Zr3S2Se4 (#12), freestanding sheet, 1-layer by r²SCAN+D3(BJ) => ionization energy 6.11 eV
1T-HfSe2, Hf-site Ru, doped with 25% ruthenium by HISS (remark: doubtful) => calculated largest gap near EF 0.265 eV; vs lab value: undoped HfSe2 (P-3m1): band gap = 1.1 eV
KMnO4 (Pnma), (001) surface, 7.4 Å film by LDA+U (remark: doubtful: it includes the strain energy of another functional's geometry) => specific surface energy 0.24 J/m2
Mg2Zn3S4Se (#119), (100) face, 5.8 Å thick film by PBEsol+D3(BJ) => EA 3.13 eV